{"compound": "Sr₁₂Ag₆In", "space_group": "Im3̄", "method": "r2SCAN", "Drude plasma frequency [eV]": 1.80, "vF,rms [×10⁵ m/s]": 2.43, "ρλ [×10⁻¹⁶ Ω m²]": 39.7}
{"compound": "Ba₂CaAsO₆", "space_group": "Fm3̄m", "method": "r2SCAN", "Drude plasma frequency [eV]": 1.60, "vF,rms [×10⁵ m/s]": 1.58, "ρλ [×10⁻¹⁶ Ω m²]": 32.7, "charge-current spin polarization Pj [%]": -100}
{"compound": "CoRh₂Pt₃", "space_group": "P2₁/m", "method": "r2SCAN", "Drude plasma frequency [eV]": 4.87, "vF,rms [×10⁵ m/s]": 3.68, "ρλ [×10⁻¹⁶ Ω m²]": 8.93, "plasma frequency along the direction where it is lowest [eV]": 4.47, "ωp,max [eV]": 5.31, "electrical resistivity times electron mean free path (ρ·λ) for transport along the best axis [×10⁻¹⁶ Ω m²]": 7.47}
{"compound": "ScCoAl", "space_group": "Pnma", "method": "r2SCAN", "Drude plasma frequency [eV]": 2.26, "vF,rms [×10⁵ m/s]": 2.07, "ρλ [×10⁻¹⁶ Ω m²]": 21.6, "plasma frequency along the direction where it is lowest [eV]": 2.07, "ωp,max [eV]": 2.56, "electrical resistivity times electron mean free path (ρ·λ) for transport along the best axis [×10⁻¹⁶ Ω m²]": 17.5}